Simulation summary

[TASK on r2SCAN geometries] 4H-SiC (P63mc) with a substitutional Al concentration of 1.0×10²¹/cm³ (2.08% of Si lattice sites), ordered array of neutral impurities on hexagonal (h) sites, 4 nearest-neighbor C, pure host's r2SCAN lattice, local symmetry 3m, spin-orbit coupling neglected (remark: the same calculation in HSE06 missed its lab check; another form is close in energy, and other methods may prefer it): hole optical effective mass along c from the rigid bands of the pristine host at equal carrier density = 0.942 m0, optical mass for E ⊥ c in the rigid-band model of the undoped crystal at matched hole density = 1.07 m0
[LAK on r2SCAN geometries] As-doped SnO2 (P42/mnm, 4.17% of Sn sites substituted, 1.1×10²¹ cm⁻³), neutral dopants in a periodic supercell, undoped r2SCAN lattice parameters, without SOC (remark: the same calculation in HSE06 missed its lab check): optical effective mass along the c axis (undoped host, rigid bands, same electron concentration) = 0.358 m0, m_opt,⊥c (undoped host, RBA, matched electron concentration) = 0.439 m0
[r²SCAN] heavily doped InGaZnO4 (R3m) in which 1.4×10²¹ zirconium atoms per cm³ replace 11.1% of the indium atoms, periodically doped crystal, Ga and Zn segregated by layer, neutral dopants, cell held at the pristine r2SCAN size and shape, no spin-orbit interaction (remark: the same calculation in HSE06 missed its lab check): optical effective mass along the c axis (undoped host, rigid bands, same electron concentration) = 0.519 m0, m_opt,⊥c (undoped host, RBA, matched electron concentration) = 0.444 m0
[TASK on r2SCAN geometries] InGaZnO4 (R3m) with Sn on 4% of the In sites (4.9×10²⁰ cm⁻³), crystal with Ga and Zn in separate layers, periodic array of neutral dopants, at the undoped r2SCAN lattice, no spin-orbit coupling (remark: the same calculation in HSE06 missed its lab check): optical effective mass along the c axis (undoped host, rigid bands, same electron concentration) = 0.376 m0, m_opt,⊥c (undoped host, RBA, matched electron concentration) = 0.366 m0
[LAK on r2SCAN geometries] GaN (P63mc) with Mg on 2.78% of the Ga sites (1.2×10²¹ cm⁻³), periodic array of neutral dopants, at the undoped r2SCAN lattice, no spin-orbit coupling (remark: the same calculation in HSE06 missed its lab check): hole optical effective mass along c from the rigid bands of the pristine host at equal carrier density = 1.47 m0, optical mass for E ⊥ c in the rigid-band model of the undoped crystal at matched hole density = 1.45 m0
[r²SCAN] heavily doped InGaZnO4 (R3m) in which 3.1×10²¹ aluminum atoms per cm³ replace 25% of the zinc atoms, periodically doped crystal, Ga and Zn segregated by layer, neutral dopants, cell held at the pristine r2SCAN size and shape, no spin-orbit interaction (remark: the same calculation in HSE06 missed its lab check): optical effective mass along the c axis (undoped host, rigid bands, same electron concentration) = 1.01 m0, m_opt,⊥c (undoped host, RBA, matched electron concentration) = 0.561 m0
[LAK on r2SCAN geometries] 4H-SiC (P63mc) with Al on 1.56% of the Si sites (7.6×10²⁰ cm⁻³), periodic array of neutral dopants, site beside 4 C (hexagonal), at the undoped r2SCAN lattice, site symmetry 3m, no spin-orbit coupling (remark: the same calculation in HSE06 missed its lab check; another form is close in energy, and other methods may prefer it): hole optical effective mass along c from the rigid bands of the pristine host at equal carrier density = 1.04 m0, optical mass for E ⊥ c in the rigid-band model of the undoped crystal at matched hole density = 1.12 m0
[r²SCAN] 4H-SiC (P63mc) with a substitutional Ga concentration of 1.0×10²¹/cm³ (2.08% of Si lattice sites), ordered array of neutral impurities on hexagonal (h) sites, 4 nearest-neighbor C, pure host's r2SCAN lattice, local symmetry 3m, spin-orbit coupling neglected (remark: the same calculation in HSE06 missed its lab check; another form is close in energy, and other methods may prefer it): hole optical effective mass along c from the rigid bands of the pristine host at equal carrier density = 1.02 m0, optical mass for E ⊥ c in the rigid-band model of the undoped crystal at matched hole density = 1.11 m0
[TASK on r2SCAN geometries] P-4m2 Si3Ge with 2.5×10²⁰ Bi atoms/cm³ occupying 2.08% of the Ge positions, atomically ordered alloy, neutral dopants on a regular lattice, r2SCAN cell of the dopant-free crystal, SOC off (remark: the same calculation in HSE06 missed its lab check): optical effective mass along the c axis (undoped host, rigid bands, same electron concentration) = 0.321 m0, m_opt,⊥c (undoped host, RBA, matched electron concentration) = 0.557 m0
[r²SCAN] ZnO (space group P63mc) with 2.08% F occupancy of the O sites (8.8×10²⁰ F atoms per cm³), neutral dopants in a periodic supercell, undoped r2SCAN lattice parameters, without SOC (remark: the same calculation in HSE06 missed its lab check): optical effective mass along the c axis (undoped host, rigid bands, same electron concentration) = 0.425 m0, m_opt,⊥c (undoped host, RBA, matched electron concentration) = 0.444 m0
[TASK on r2SCAN geometries] P63mc ZnO containing 2.6×10²¹ cm⁻³ of Nb_Zn substitutional defects (6.25% of Zn sites), neutral dopants in a periodic supercell, undoped r2SCAN lattice parameters, without SOC (remark: the same calculation in HSE06 missed its lab check): optical effective mass along the c axis (undoped host, rigid bands, same electron concentration) = 0.545 m0, m_opt,⊥c (undoped host, RBA, matched electron concentration) = 0.567 m0
[LAK on r2SCAN geometries] P-4m2 Si3Ge with 3.8×10²⁰ Al atoms/cm³ occupying 1.04% of the Si positions, ordered alloy, periodic array of neutral dopants, site beside 2 Si and 2 Ge, at the undoped r2SCAN lattice, site symmetry mm2, no spin-orbit coupling (remark: the same calculation in HSE06 missed its lab check; another form is close in energy, and other methods may prefer it): hole optical effective mass along c from the rigid bands of the pristine host at equal carrier density = 0.338 m0, optical mass for E ⊥ c in the rigid-band model of the undoped crystal at matched hole density = 0.341 m0